Simulation summary

Calculations on the aqueous cleavage of the Ge-O bond of Ge(OH)3-OSi(OH)3 (a cluster model of SiGe's oxide) by F⁻ (3 further explicit waters, etchant at 1 mol/L, associative path) with LC-ωPBE-D3(BJ)/SMD//B3LYP-D4 (remark: this method missed its lab check) yield a complexation free energy at 25 °C (reactant complex minus separated reactants) of -0.7 kJ mol⁻¹, a Gibbs energy of activation Δ‡G for TS1 measured from the isolated reactants (formation of the Ge-F bond, 25 °C) of 11.2 kJ mol⁻¹, a ΔG of the adduct intermediate with respect to the separate reactants at 25 °C of -2.6 kJ mol⁻¹, a G(TS2) − G(separated reactants) for the Ge–O bond-breaking step at 25 °C of 59.4 kJ mol⁻¹ and a ΔG(separated reactants → product complex) at 25 °C of 6.3 kJ mol⁻¹.

With r2SCAN+rVV10 with HSE06 band edges, we obtain for a B atom occupying a Sb lattice site (BSb) in gallium antimonide-I (with the pure elements as reservoirs) (remark: an unsure finite-size correction; not checked against measurements) an E_form (EF at midgap) of 1.80 eV and a favored charge state for the Fermi level at the gap center of -2 e.